We ran r²SCAN on the orthorhombic Na2 O3 Si1(100) surface (space group Cmc21) and found that its surface energy per unit area is 0.48 J m⁻².
When In1 P1 (F-43m) is measured, the surface energy is 0.86 J/m² ((110) face, fracture surface energy). When the In1 P1(210) surface is calculated with r²SCAN+rVV10, the surface energy per unit area is 1.06 J m⁻².
We ran r²SCAN+D4 on the tetragonal Hg1 K2 O2(001) surface (space group I4/mmm) and found that its surface energy per unit area is 0.32 J m⁻².
We ran r²SCAN on the orthorhombic O1 Si1 Ti3(130) surface (space group Cmcm) and found that its surface energy per unit area is 1.58 J m⁻².
We ran r²SCAN+U+rVV10 on the orthorhombic Cu1 Mg2 O3(101) surface (space group Immm) and found that its surface energy per unit area is 1.10 J m⁻².
We ran PBEsol on the tetragonal Al2 Ga1 Zr1(111) surface (space group P4/mmm) and found that its surface energy per unit area is 1.00 J m⁻².
When the tetragonal Al1 Ga1 K2 Te4(301) surface (space group I-42m) is calculated with r²SCAN+rVV10, the surface energy per unit area is 0.38 J m⁻².
We ran r²SCAN+U on the (110) surface of Zn2VF6 (space group P42/mnm) and found that its surface energy per unit area is 0.64 J m⁻².